First-principles data

* Sr3GeN3 (R-3), Sn substituting for Ge, 1 in 6: BLYP (remark: doubtful: it includes the strain energy of another functional's geometry) substitution energy E_sub 0.7 eV
* orthorhombic SeTe₂Zn₃ (#25), arsenic-for-tellurium substitution (site 2 of 3), substitution level 1/8: HSE06 (remark: doubtful: it includes the strain energy of another functional's geometry) substitution energy E_sub 1.7 eV
* A15 SnTa₃, iridium-for-tin substitution, substitution level 1/8: optPBE-vdW (remark: doubtful: it includes the strain energy of another functional's geometry) substitution energy E_sub -1.4 eV
* Cd6ZnS7 (F222), Hg substituting for Cd (site 1 of 3), 1 in 12: rev-vdW-DF2 substitution energy E_sub 1.0 eV
* Mg2Sc6C (Fm-3m), B substituting for C, 1 in 4: PBEsol substitution energy E_sub 1.1 eV
* orthorhombic Al₂As₇Ga₅ (#44), germanium-for-gallium substitution (site 3 of 3), substitution level 1/10: BEEF-vdW (remark: doubtful: it includes the strain energy of another functional's geometry) substitution energy E_sub 1.2 eV
* Ag2In2Se3Te (C2), P substituting for Te, 1 in 4: HSE06 (remark: doubtful: it includes the strain energy of another functional's geometry) substitution energy E_sub 1.8 eV
* Nb4SiC2P (P-6m2), As substituting for Si, 1 in 4: PBEsol substitution energy E_sub -0.4 eV
* B20 AlPt (#198), tantalum-for-platinum substitution, substitution level 1/32: r²SCAN substitution energy E_sub 3.4 eV
* monoclinic BNiRh₂Y (#10), oxygen-for-boron substitution, substitution level 1/6: SOGGA (remark: doubtful: it includes the strain energy of another functional's geometry) substitution energy E_sub 1.8 eV
* monoclinic Ca₂Li₄MgN₆Si₂ (#12), indium-for-silicon substitution, substitution level 1/4: MACE-MPA-0 (machine-learned potential) substitution energy E_sub 4.8 eV
* CaFe6Ge6 (P6/mmm), Pt substituting for Fe, 1 in 18: PBEsol (remark: doubtful) substitution energy E_sub -0.1 eV
* monoclinic CNb₆P₂ (#12), tantalum-for-niobium substitution (14-fold site), substitution level 1/18: r2SCAN+SOC substitution energy E_sub 0.1 eV
* Ag5Pb2O6 (P-31m), C substituting for O, 1 in 12: revTPSS (remark: doubtful: it includes the strain energy of another functional's geometry) substitution energy E_sub 4.8 eV
* orthorhombic CdPb₃S₄ (#44), silver-for-lead substitution (5-fold site), substitution level 1/9: vdW-DF3-opt2 substitution energy E_sub 1.4 eV
* CaTi2O4-type magnesium aluminium oxide, tellurium-for-aluminum substitution, substitution level 1/12: SCAN+rVV10 (remark: doubtful: it includes the strain energy of another functional's geometry) substitution energy E_sub 10.6 eV
* rhombohedral Al₈Mn₅, iron-for-manganese substitution (next to 6 Al and 6 Mn), substitution level 1/10: MACE-MPA-0 (machine-learned potential) substitution energy E_sub 0.0 eV
* orthorhombic Mo₂Se₈TaTi (#25), bismuth-for-molybdenum substitution (site 2 of 2), substitution level 1/8: SevenNet-0 (machine-learned potential) (remark: doubtful: it includes the strain energy of another functional's geometry) substitution energy E_sub 2.3 eV
* Cr3C2 (Cmcm), W substituting for Cr (site 1 of 2), 1 in 18: AM05 (remark: doubtful: it includes the strain energy of another functional's geometry) substitution energy E_sub 0.9 eV
* Mg3Cd3Se2Te4 (P3m1), V substituting for Cd (site 1 of 3), 1 in 9: HSE06 (remark: doubtful: it includes the strain energy of another functional's geometry) substitution energy E_sub -0.2 eV
* rocksalt columbium carbide, tungsten-for-niobium substitution, substitution level 1/16: PBEsol (remark: doubtful) substitution energy E_sub 1.4 eV
* monoclinic CdMgSSe (#6), bromine-for-sulfur substitution (next to 3 Cd and 1 Mg), substitution level 1/8: PBEsol substitution energy E_sub 1.0 eV
* tetragonal GaZnZr₄ (#97), aluminum-for-gallium substitution, substitution level 1/4: r2SCAN+SOC substitution energy E_sub 0.4 eV
* monoclinic As₅GaIn₇Sb₃ (#6), selenium-for-arsenic substitution (site 4 of 5), substitution level 1/10: r²SCAN (remark: doubtful) substitution energy E_sub 0.0 eV
* monoclinic Al₅NbTi₄ (#8), silicon-for-aluminum substitution (next to 6 Al, 2 Nb and 4 Ti), substitution level 1/15: r²SCAN substitution energy E_sub 0.1 eV
* monoclinic Al₆Pd₅ (#12), silicon-for-aluminum substitution (12-fold site), substitution level 1/30: HSE06 substitution energy E_sub 1.0 eV
* NbOI3 (C2), Zr substituting for Nb, 1 in 6: HSE06 (remark: doubtful: it includes the strain energy of another functional's geometry) substitution energy E_sub -1.0 eV
* monoclinic CaN₄P₂ (#9), antimony-for-phosphorus substitution (site 2 of 2), substitution level 1/8: PBEsol substitution energy E_sub 4.1 eV
* cubic N₂Si (#205), boron-for-nitrogen substitution, substitution level 1/16: PBEsol (remark: doubtful: two programs disagree under PBEsol) substitution energy E_sub 4.2 eV
* orthorhombic Ag₇Ga₂In₂Sn (#65), cadmium-for-silver substitution (next to 8 Ag and 4 Sn), substitution level 1/14: r2SCAN+SOC (remark: doubtful: it includes the strain energy of another functional's geometry) substitution energy E_sub 0.1 eV
* 2H-germanium, substitutional bismuth dopant, substitution level 1/48: HSE06 (remark: doubtful: it includes the strain energy of another functional's geometry) substitution energy E_sub 1.5 eV
* AlB2-type ZrB2 (P6/mmm), Gd substituting for Zr, 1 in 8: r²SCAN substitution energy E_sub 1.9 eV